ωB97X-D3(BJ) gives gaseous FeCp2 (name: bis(cyclopentadienyl)iron) a Fe–C distance (center to ligand) of 2.047 Å and a θ(Cp-Fe-Cp) of 180 °.
ωB97X-D3(BJ) gives gaseous Fe(CO)3(NCMe)⁺ (quartet, cation of: (acetonitrile)tricarbonyliron) (remark: a ground state's spin is unsure) a Fe–C distance (center to ligand) of 2.011 Å, an interatomic distance d(Fe-N) of 2.031 Å, a ∠C–Fe–C of 109 ° and a θ(C–Fe–N) of 110 °.
ωB97X-D3(BJ) predicts that gaseous Fe(CO)3(NCMe) (name: (acetonitrile)tricarbonyliron) has a Fe–C distance (center to ligand) of 1.840 Å, an interatomic distance d(Fe-N) of 2.005 Å, a ∠C–Fe–C of 98 ° and a θ(C–Fe–N) of 119 °.